DFT results

hexagonal Ti3V2Ge3 [#193], Fe substituting for vanadium (Fe(V)), 1 in 8 by PET-OMat-S (machine-learned potential) => substitutional energy 0.76 eV